Calculated properties

Calculations on TlCuSe2 [I-42d] (r2SCAN structure) with r²SCAN (remark: its Fermi surface is small, so slight doping could change this greatly; it has a gap, or nearly one, in some functional, so may be no metal) yield an average carrier speed at the Fermi level of 2.41 ×10⁵ m/s. With HSE, we obtain for ScOs2 [P63/mmc] (r2SCAN structure) an average carrier speed at the Fermi level of 4.02 ×10⁵ m/s. Calculations on LaCu4P3 [P4/nmm] (r2SCAN structure) with r2SCAN + spin-orbit coupling yield an average carrier speed at the Fermi level of 6.00 ×10⁵ m/s. With HSE, we obtain for pyrite-type RhSe2 (r2SCAN structure) an average carrier speed at the Fermi level of 4.49 ×10⁵ m/s. Calculations on Li2Sb [P-62c] (r2SCAN structure) with LAK yield an average carrier speed at the Fermi level of 9.83 ×10⁵ m/s. With GGA-PBEsol, we obtain for shandite-type Ni3In2S2 (r2SCAN structure) an average carrier speed at the Fermi level of 3.48 ×10⁵ m/s. With GGA-PBEsol, we obtain for Li9Al4 [C2/m] (r2SCAN structure, axes b < c < a) an average carrier speed at the Fermi level of 7.06 ×10⁵ m/s. Calculations on B2 ScAu (r2SCAN structure) with LAK (remark: the lattice has imaginary phonons at 295 K in one or more functionals) yield an average carrier speed at the Fermi level of 7.12 ×10⁵ m/s. Calculations on TaPd [P4/nmm] (r2SCAN structure) with r²SCAN yield an average carrier speed at the Fermi level of 6.01 ×10⁵ m/s. Calculations on Mg3Co2Ga7 [C2/c] (r2SCAN structure, axes a < c < b) with GGA-PBEsol yield an average carrier speed at the Fermi level of 4.32 ×10⁵ m/s. With HSE, we obtain for Ti8C5 [R-3m] (r2SCAN structure) an average carrier speed at the Fermi level of 3.41 ×10⁵ m/s. With HSE, we obtain for CaMgPd [Pnma] (r2SCAN structure, axes b < a < c) an average carrier speed at the Fermi level of 8.01 ×10⁵ m/s. With r2SCAN + spin-orbit coupling, we obtain for Nb5Pd4As4 [I4/m] (r2SCAN structure) an average carrier speed at the Fermi level of 3.06 ×10⁵ m/s. Calculations on KRh2As2 [I4/mmm] (r2SCAN structure) with r²SCAN yield an average carrier speed at the Fermi level of 5.86 ×10⁵ m/s. Calculations on HfMoP [P-62m] (r2SCAN structure) with GGA-PBEsol yield an average carrier speed at the Fermi level of 3.38 ×10⁵ m/s. Calculations on LaNiGa2 [Cmmm] (r2SCAN structure, axes a < c < b) with LAK yield an average carrier speed at the Fermi level of 4.75 ×10⁵ m/s. Calculations on CdPd3O4 [Pm-3n] (r2SCAN structure) with r2SCAN + spin-orbit coupling (remark: it has a gap, or nearly one, in some functional, so may be no metal) yield an average carrier speed at the Fermi level of 1.77 ×10⁵ m/s. With r2SCAN + spin-orbit coupling, we obtain for Lu3BC3 [Cmcm] (r2SCAN structure, axes a < b < c) an average carrier speed at the Fermi level of 4.72 ×10⁵ m/s. With r2SCAN + spin-orbit coupling, we obtain for Li2CdGe [Fm-3m] (r2SCAN structure) (remark: the lattice has imaginary phonons at 295 K in one or more functionals) an average carrier speed at the Fermi level of 10.0 ×10⁵ m/s. With GGA-PBEsol, we obtain for LiPtIn2 [Fm-3m] (r2SCAN structure) an average carrier speed at the Fermi level of 11.8 ×10⁵ m/s. Calculations on Zr2Al [I4/mcm] (r2SCAN structure) with LAK yield an average carrier speed at the Fermi level of 3.90 ×10⁵ m/s. With LAK, we obtain for Hf5CuSb3 [P63/mcm] (r2SCAN structure) an average carrier speed at the Fermi level of 4.63 ×10⁵ m/s. Calculations on KRh2P2 [I4/mmm] (r2SCAN structure) with LAK yield an average carrier speed at the Fermi level of 6.12 ×10⁵ m/s. With r²SCAN, we obtain for Y3Rh2Si3 [Cmcm] (r2SCAN structure, axes a < b < c) an average carrier speed at the Fermi level of 2.99 ×10⁵ m/s. With r2SCAN + spin-orbit coupling, we obtain for Pd3S [Cmcm] (r2SCAN structure, axes b < c < a) an average carrier speed at the Fermi level of 4.67 ×10⁵ m/s. With r2SCAN + spin-orbit coupling, we obtain for Y3WB7 [Cmcm] (r2SCAN structure, axes a < c < b) an average carrier speed at the Fermi level of 3.19 ×10⁵ m/s. Calculations on YIrSi3 [I4mm] (r2SCAN structure) with GGA-PBEsol yield an average carrier speed at the Fermi level of 6.57 ×10⁵ m/s. Calculations on LiIrSn4 [I4/mcm] (r2SCAN structure) with r²SCAN yield an average carrier speed at the Fermi level of 6.31 ×10⁵ m/s. With r2SCAN + spin-orbit coupling, we obtain for K2SrIn7 [Cmcm] (r2SCAN structure, axes a < b < c) an average carrier speed at the Fermi level of 5.51 ×10⁵ m/s. With r²SCAN, we obtain for La3V2N6 [I4/mmm] (r2SCAN structure) an average carrier speed at the Fermi level of 4.34 ×10⁵ m/s. Calculations on Ti2Sn3 [Cmce] (r2SCAN structure, axes a < c < b) with r2SCAN + spin-orbit coupling yield an average carrier speed at the Fermi level of 3.38 ×10⁵ m/s. Calculations on ZrBi [Cmcm] (r2SCAN structure, axes a < b < c) with r2SCAN + spin-orbit coupling yield an average carrier speed at the Fermi level of 2.43 ×10⁵ m/s.